Crystal	System	Method	Remark	EA (Arrhenius) for volatile product desorption at 250 °C [eV]	Base-10 logarithm of the product desorption rate constant in s⁻¹ at 250 °C
a-HfO2 with an OH site density of 6.7 sites/nm²	reaction C2H5* + H2O → C2H6O + H* at a full inhibitor layer of iodoethane (bound by EtI → C2H5* + I*; 1.7 per nm²), 1.19 nm² cell, gas at 10 Pa	transition-state theory on HSE06-D3(BJ)//r2SCAN+rVV10	r2SCAN+rVV10 missed its lab check on layers' densities and losses; one patch of a glass that a learned potential made; other bonds change too	0.86	9.1